Calculated properties

| Crystal | Case | Theory | Remark | Energy of the initial state relative to the neutral passivated site alone and a free H atom [eV] | Energy of the final state relative to the neutral passivated site alone and a free H atom [eV] |
|---|---|---|---|---|---|
| As dangling bond (back-bonded to two Ga and one Al) near the Al<sub>2</sub>O<sub>3</sub>/As-terminated GaAs(001) interface | 1.0 Å into the GaAs from interface 2, the lower As-terminated (001) face of GaAs against Al2O3, total charge 0, reaction: among the atoms of As• + HF, a step that breaks As-H and Al-F and forms As-H and Al-F | r2SCAN+rVV10 | one path at one site in one model; an end point may not be fully relaxed; not checked against measurements | -3.13 | -2.00 |